Task: estimate the HSE06 result for Ge_Sb (site 1 of 4) in Al7AsP2Sb4 (R3m) (1 in every 16 substituted) (remark: doubtful: differences from other cells or methods may come from unequal k-meshes, smearings or other settings).
Answer: computed largest Eg near the Fermi energy 0.914 eV

Task: estimate the DD-RSH-CAM result for Cs_Ba in barium cadmium pyrophosphate (P-1) (1 in every 4 substituted).
Answer: computed largest Eg near the Fermi energy 4.841 eV, computed HOMO-LUMO energy gap ΔEHL 2.564 eV, M_tot per cell 1 Bohr magnetons and max. atomic spin moment ms 0.618 Bohr magnetons